a-In–Ga–Zn–O with cation ratio In:Ga:Zn = 10:1:1, O atom (neighbours In at 2.16 Å (which has 6 O), In at 2.19 Å (5 O), In at 2.21 Å (5 O), In at 2.41 Å (6 O); 1.77 Å from the defect) at an O vacancy (charge +2; the missing O was bonded to 3 In; nearest metals In at 1.7 Å, In at 2.3 Å, In at 2.4 Å, In at 3.1 Å and In at 3.3 Å), 1 eV broadening, energy scale calibrated to ZnO's measured peak / LAK with a full core hole on r2SCAN geometries (remark: such values missed their lab check; a learned potential made the glass; includes a lasting rearrangement of the glass) / onset of the O K-edge absorption (where the cross-section reaches 0.25 Mb): 531.26 eV / centroid of the O K-edge absorption (over 528 to 548 eV): 537.95 eV / peak energy of the O K-edge absorption (1st of 3 peaks): 532.9 eV / peak energy of the O K-edge absorption (2nd of 3 peaks): 536.0 eV / peak energy of the O K-edge absorption (3rd of 3 peaks): 538.4 eV